Simulation summary

crystal	symmetry	method	remark	calculated electronic band gap [eV]
iridium silicide IrSi	Pm-3m, no. 221	rMS-RPBEl	-	0.00
KCaTa2O6	Cmmm	DFT-HSE06	-	0.00
magnesium lead tin selenide MgPb<sub>3</sub>SnSe<sub>5</sub>	R3m, no. 160	N12	doubtful: the gap is so narrow that the bands may be crossed or inverted	0.12
Au-In-Sn compound Au<sub>8</sub>InSn<sub>2</sub>	C2/m, no. 12	DFT-r2SCAN	-	0.00